Computed values

Calculations on a (110) slab of full-Heusler Ni2MnSn (film thickness 8.4 Å) with DFT-PBE yield a work function of 4.2 eV. With DFT-PBE, we obtain for a (001) slab of zirconium dodecaboride [Fm-3m] (film thickness 3.7 Å) a work function of 5.9 eV.